formula; symmetry; functional; result
As2 Cl9 Rb3; P-3m1; r2SCAN+rVV10 shifted to the HSE06 gap; "direct absorption onset at α = 1 μm⁻¹ 3.10 eV; computed onset–gap separation (E_onset − E_gap) 0.04 eV; direct absorption onset at α = 10 μm⁻¹ 3.41 eV; direct absorption coefficient at 589 nm 0.00 per μm; photovoltaic efficiency limit of a 0.5 μm film from direct optical transitions 3.4 %"
As3 Cl2 Ge1 La6; C2/m; r2SCAN+rVV10; resistivity × MFP, worst axis 24.6 ×10⁻¹⁶ Ω m²
Ga1 Sc1 Sr1; P4/nmm; r2SCAN; "Sc–Ga nearest-neighbor distance 2.81 angstrom; Sr–Ga nearest-neighbor distance 3.23 angstrom"
C1 Fe3 Ti1; Pm-3m; r2SCAN; "bare intraband plasma frequency ħω_p 2.97 eV; lowest-energy plasmon 12.42 eV; opaque-surface solar absorptance α_sol 47 %; luminous transmittance of a 10 nm thick film 18 %; mean imaginary dielectric constant ε₂ due to interband transitions at wavelengths of 800 to 2500 nm 23"